Calculated properties

- LaFeO<sub>3</sub> perovskite in Pnma: hybrid DFT (HSE06) calculated band gap 3.66 eV